Simulation summary

At the r2SCAN+rVV10 level, a free-standing (111) film of 5 cation layers cut from monoclinic (P21/c) HfO2 (with 3 H2O taken up on each face per 49 Å² cell) (remark: not checked against measurements) shows a mean cation Bader charge in cation layer 1 (counted from the surface, mean of both faces) of 2.66 e, a mean cation Bader charge in cation layer 2 (counted from the surface, mean of both faces) of 2.65 e and a mean cation Bader charge in cation layer 3 (counted from the surface, mean of both faces) of 2.65 e. At the r2SCAN+rVV10 level, a freestanding ZrO₂ membrane with (001) faces and 4 cation layers, derived from the tetragonal P42/nmc polymorph (Miller indices referred to a 3.6 × 3.6 × 5.2 Å cell, 2 H₂O adsorbed per 26 Å² surface cell on each side) (remark: not checked against measurements; the film left that phase as it relaxed, and what it became depends on the search) shows a mean cation Bader charge in cation layer 1 (counted from the surface, mean of both faces) of 2.72 e and a mean cation Bader charge in cation layer 2 (counted from the surface, mean of both faces) of 2.68 e.